Calculated properties

We ran DD-PBE0 on HSE06 geometries on C on Si's site next to interstitial O in alpha-quartz SiO2 (space group P3221) (charge -1, spin 1/2, about C1 symmetry, nucleus: O with 1 C at 1.32 Å and 1 Si at 1.84 Å, part of the defect, 2.17 Å from the atom with the most spin) (remark: this charge is never the stable one) and found that its isotropic hyperfine interaction with the oxygen-17 nucleus is -38.7 MHz, its anisotropic ¹⁷O hyperfine coupling constant b (A∥ = a + 2b) is -23.4 MHz, its nuclear quadrupole coupling constant of ¹⁷O is -10.5 MHz and its Voronoi spin population of the atom is 0.117 electrons.
We ran r2SCAN-D4/SMD//B3LYP-D4 on Si-Cl bond cleavage in Si(SiH3)3-Cl (cluster model of halogen-etched Si) by aqueous HF2⁻ (3 extra explicit H2O, [etchant] = 1 M, direct route, no adduct) (remark: this method missed its lab check; the change with temperature is unreliable; rough, as its top isn't a saddle) and found that its base-10 logarithm of the per-bond Eyring rate in s⁻¹ at 80 °C and an etchant concentration of 1 mol L⁻¹ is 2.5.
When an O atom (bonded to 2 In and 1 Zn; to 2 In, 1 Ga and 1 Zn without the defect; 3.63 Å from the defect) at an O vacancy holding one H (charge -1; as H on metal; the missing O was bonded to 2 Ga and 1 Zn; nearest metals Zn at 1.5 Å, Ga at 1.7 Å, Ga at 2.1 Å, In at 3.3 Å and In at 3.8 Å) in a-InGaZnO4 at a low density of 5.24 g/cm³ is calculated with LAK on r2SCAN geometries (remark: such values missed their lab check; a learned potential made the glass; metals trap two of the electrons, and in HSE06 such forms are almost never as stable as charge +1), the C_Q (e²qQ/h) of ¹⁷O is 2.99 MHz.
We ran PBEsol on HSE06 geometries on the silicon–boron complex (Si(i)–B(Si)) in silicon-I (charge 0, spin 1/2, about Cs symmetry, nucleus: Si with 4 Si at 2.32 to 2.35 Å, 6.67 Å from the atom with the most spin) (remark: this charge is never the stable one) and found that its Voronoi spin population of the atom is 0.018 electrons.
When vanadium on the aluminum site in alpha-alumina (charge +2, atom: O with 1 V at 1.77 Å and 3 Al at 1.93 to 2.13 Å, 1.8 Å from the defect) is calculated with PBEsol ΔSCF on r2SCAN geometries (remark: such values missed their lab check), the O 1s core-level shift relative to the perfect crystal is 1.22 eV.
We ran HSE06 on r2SCAN geometries on an O atom (bonded to 3 Ga at 1.86 to 1.91 Å) (the lower in coupling of 2 such) in Ga2O3 (amorphous) (defect-free quenched configuration #2) (remark: such values missed their lab check; a learned potential made the glass) and found that its C_Q (e²qQ/h) of ¹⁷O is 4.22 MHz.
We ran r²SCAN on N on O's site in amorphous In-Ga-Zn oxide (In:Ga:Zn = 4:1:1) (at an O site originally bonded to Ga at 1.98 Å, In at 2.11 Å, In at 2.23 Å, In at 2.43 Å) (remark: a learned potential made the glass; not checked against measurements, and a related check on crystals missed; the RPA puts such levels lower in energy; one site in one model) and found that its (-1/+1) thermodynamic transition level below the conduction band edge is 0.49 eV.
We ran PBEsol + defect scattering theory on aluminum on the scandium site (AlSc) in cubic ScAl (space group Pm-3m, cubic) (remark: not checked against measurements; may not be converged with the cell's size) and found that its dρ_0/dc (c → 0) is 7.58 μΩ cm per at.%.
We ran HSE on Sn:HfO2, tetragonal P42/nmc, 6.25% cation-site substitution with 1.56% O-site vacancies that are not charge-compensated (zero pressure, one Hf30Sn2O63 SQS) (remark: the same calculation in r2SCAN+rVV10 missed its lab check; the tetragonal cell is distorted, and is tetragonal only on average) and found that its direction-averaged clamped-strain static permittivity is 38.7, its smallest principal component of the clamped static dielectric tensor is 18.9, its middle principal static relative permittivity at fixed strain is 43.1 and its maximum principal static dielectric constant, strain-clamped is 54.1.
When a neutral Ti atom interacting with a neutral W atom in vacuum (lowest-energy state found, with respect to the isolated atoms) is calculated with scalar-relativistic CCSD(T) (remark: not checked against measurements; lacks spin-orbit coupling, which matters here), the potential energy of interaction with the atoms 1 Å apart is 125.1 eV, the potential energy of interaction with the atoms 1.1 Å apart is 74.20 eV, the potential energy of interaction with the atoms 1.2 Å apart is 43.21 eV, the potential energy of interaction with the atoms 1.3 Å apart is 24.06 eV, the potential energy of interaction with the atoms 1.4 Å apart is 12.40 eV and the potential energy of interaction with the atoms 1.5 Å apart is 5.611 eV.
When gaseous Cl2O (name: dichlorine monoxide) is calculated with ωB97M-V without VV10//ωB97X-D3(BJ), the dipole moment μ is 0.58 D.
We ran LAK on r2SCAN geometries on an O atom (bonded to 2 In, 1 Ga and 1 Zn; 2.51 Å from the defect) at an O vacancy (charge 0; the missing O was bonded to 2 Ga and 1 Zn; nearest metals Ga at 1.4 Å, Ga at 1.5 Å, Zn at 2.1 Å, Ga at 2.8 Å and Ga at 3.7 Å) in a-In–Ga–Zn–O with cation ratio In:Ga:Zn = 2:1:1 (remark: such values missed their lab check; a learned potential made the glass) and found that its C_Q (e²qQ/h) of ¹⁷O is 3.79 MHz.
We ran HSE06 ΔSCF on r2SCAN geometries on phosphorus on the nitrogen site (PN) in β-silicon nitride (charge 0, on the N site with 3 Si at 1.73 to 1.74 Å, atom: P with 3 Si at 2.09 to 2.10 Å, part of the defect) (remark: such values missed their lab check, which had only other elements) and found that its P 2p core-level shift with respect to P_Si in the +1 charge state is -6.45 eV.
We ran scalar-relativistic r2SCAN on a neutral O atom interacting with a neutral Zn atom in vacuum (spin treatment: unrestricted, state: lowest found) and found that its ⟨S²⟩(R = 0.4 Å) is 0.00, its ⟨S²⟩(R = 0.45 Å) is 0.00, its ⟨S²⟩(R = 0.5 Å) is 0.00, its ⟨S²⟩(R = 0.6 Å) is 0.00, its ⟨S²⟩(R = 0.7 Å) is 0.00 and its ⟨S²⟩(R = 0.8 Å) is 0.00.
When the reaction AlH(CH3)Cl* → AlH(CH3)* + Cl* on Al-terminated Al3Ta(110) is calculated with r2SCAN+rVV10//rev-vdW-DF2 (remark: this method puts whole depositions too far uphill), the surface reaction energy ΔE, each adsorbate in its own cell is 0.51 eV.
We ran r2SCAN + spin-orbit coupling on hexagonal NbRh3 (space group P63/mmc, hexagonal) (DFT-r2SCAN optimised crystal structure) and found that its specific Sharvin conductance, (0001) plane is 0.788 ×10¹⁵ S/m², its specific Sharvin conductance, (10-10) plane is 0.735 ×10¹⁵ S/m², its specific Sharvin conductance, (11-20) plane is 0.730 ×10¹⁵ S/m² and its specific Sharvin conductance, (10-11) plane is 0.846 ×10¹⁵ S/m².
When V_O with 2 N substituting for 2 adjacent O, near the amorphous Al2O3/amorphous InGaZnO4 interface (d_int = 1.5 Å (in a-InGaZnO4, from interface #1)) is calculated with r²SCAN (remark: one site in one model; a nearby site is lower; a lower state of another sort isn't counted; a lower structure may be missing; not checked against measurements), the reaction energy of passivation referenced to N2 and O2 molecules (exothermic < 0), Fermi level at amorphous InGaZnO4 mid-gap is 7.75 eV.
We ran HSE06 (relaxed in HSE06) on interstitial H in amorphous In-Ga-Zn oxide (In:Ga:Zn = 2:3:1) (mean over sites) (remark: a learned potential made the glass; not checked against measurements; the RPA puts such levels lower in energy) and found that its (+1/-1) transition level below the conduction band minimum (only hydride configurations counted for charge -1) is -0.80 eV.
We ran optB88-vdW//rev-vdW-DF2 on *CH3CH2CH → *CH3CH2C + *H over Ir(111) (remark: the same calculation in rev-vdW-DF2 missed its lab check; the saddle is mainly another motion than the bond's breaking) and found that its forward barrier Ea,fwd, referenced to the adsorbed reactant is 0.05 eV.
When the reaction SiHCH3* → SiCH3* + H* on Ni-terminated δ-Ni2Si(100) (axes b < a < c) is calculated with r2SCAN+rVV10//rev-vdW-DF2 (remark: the same calculation in rev-vdW-DF2 missed its lab check), the forward barrier Ea,fwd, referenced to the adsorbed reactant is 0.33 eV.
We ran r2SCAN+rVV10 on acetone adsorbed on TiN(111), with a full layer of O in the places of the next N (coverage 1.08 per nm², intact) (remark: not checked against measurements; an idealized termination; a bond of the surface opens) and found that its electronic adsorption energy ΔE_ads, exothermic negative is -0.75 eV.
We ran r²SCAN on Si-site In impurity at the basal 30° Shockley partial dislocation with C core in hexagonal silicon carbide (space group P63mc, hexagonal) (4H polytype, Burgers vector 1/3⟨1-100⟩, line along ⟨11-20⟩, glide plane (0001), core structure: glide set, with its core atoms paired along the line, one defect per 12.3 Å of line) (remark: this method missed its lab check in Si) and found that its defect–dislocation binding energy at EF = EV + 0.44 eV, positive for attraction is 1.24 eV and its defect–dislocation binding energy at EF = EV + 1.85 eV, positive for attraction is 0.93 eV.
We ran rev-vdW-DF2 on chain-C6 adsorbed on Co/Si-terminated CoSi(100) (chain-C6: a chain of bare carbon atoms) and found that its net Bader charge of the adsorbate is -1.79 e, its adsorbate-induced work function change, one adsorbate per 1.17 nm² is 0.27 eV and its upper end of the adsorbate's harmonic vibrational spectrum is 1931 cm⁻¹.
We ran RPBE//rev-vdW-DF2 on *OBO → *BO + *O over Mo(321) (remark: not checked against measurements) and found that its surface reaction energy ΔE, each adsorbate in its own cell is -0.16 eV.
We ran DD-RSH-CAM on calcium on the boron site (CaB) in hexagonal boron nitride (remark: this method missed its lab check) and found that its maximum stable charge state is 1 e and its lowest stable charge state is -1 e.
When GaN (wurtzite), La content 8.33% of cation sites ((0001) growth plane, -2% biaxial strain, one quasi-random Ga44La4N48 simulation cell, free of domain walls) is calculated with r2SCAN+rVV10 (remark: not checked against measurements), the elastic stiffness constant C11 is 329 GPa, the elastic stiffness constant C12 is 158 GPa, the elastic stiffness constant C13 is 116 GPa, the elastic stiffness constant C33 is 365 GPa and the elastic stiffness constant C44 is 74 GPa.
We ran optB88-vdW//rev-vdW-DF2 on the reaction Al(CH3CH(CH2)CH3)(N(CH3)2)* → Al(CH3CH(CH2)CH3)* + N(CH3)2* on Al/Sc-terminated Al3Sc(111) (remark: this method puts whole depositions too far uphill) and found that its surface reaction energy ΔE, each adsorbate in its own cell is 0.40 eV.
When TiO2 in the rutile structure with Hf occupying 4 of the Ti sites in 8 formula units (1 SQS, zero stress, SG Cm, ideal rutile axes a ≤ b, single domain, 0 K, const. strain) is calculated with DFT-LDA (remark: the same calculation in r2SCAN+rVV10 missed its lab check; the cell is polar, so this may be a frozen ferroelectric's response; undoped rutile TiO2 comes out much too soft), the static relative permittivity εr (lowest principal value) is 38.1, the intermediate principal static dielectric constant is 65.2 and the largest eigenvalue of the static dielectric tensor is 94.7.
When P substituting for Sc at the coincidence interface of Al3Sc(111) with two sheets of graphene (area per solute 0.87 nm², commensurate at 3:16 surface cells, twist angle of 30°, in-plane strains of 1.8% and 1.8% in the graphene) is calculated with RPBE+D4 (remark: not checked against measurements; an idealized interface, with no sites tried inside the graphene; the solute relaxes over 1 Å off that site), the segregation energy at the most stable site, relative to a substitutional site in bulk Al3Sc (negative = favorable segregation) is -1.29 eV.
When gaseous GeMe2Br⁻ (singlet, anion of: bromodimethylgermanium) is calculated with ωB97X-D3(BJ), the Ge–C interatomic distance (central atom to ligand) is 2.025 Å, the Ge–Br separation is 2.526 Å, the Br–Ge–C angle is 94 degrees and the angle C-Ge-C is 95 degrees.
We ran HISS on H_i in a-In-Zn-O (In:Zn = 1:3) (Fermi energy at EC, chemical potential set by ½H2) (remark: a learned potential made the glass; not checked against measurements) and found that its standard deviation of the defect formation energy across sites (q = +1) is 0.20 eV.
When the gas-phase ion-pair formation e⁻ + MoO2Cl2(SMe2) → MoOCl2(SMe2)⁺ + O⁻ + e⁻ is calculated with PBE0-D3(BJ)//ωB97X-D3(BJ) (remark: not checked against measurements), the thermochemical threshold Eth(0 K) is 11.10 eV.